{"formula": "HoPt", "sg": "Pnma", "case": "(001) surface", "xc": "r2SCAN meta-GGA", "surface energy σ [J m⁻²]": 1.3}
{"formula": "O6SrW2(2 0 1) surface", "sg": "No. 62", "xc": "r2SCAN meta-GGA", "surface energy σ [J m⁻²]": 1.2}
{"formula": "Li3MgAu2", "sg": "C2/m", "case": "(001) surface", "xc": "r2SCAN meta-GGA", "surface energy σ [J m⁻²]": 0.6}
{"formula": "Ni3P3Zr2(0 0 1) surface", "sg": "No. 62", "case": "spin-unpolarized", "xc": "r2SCAN meta-GGA", "surface energy σ [J m⁻²]": 1.5}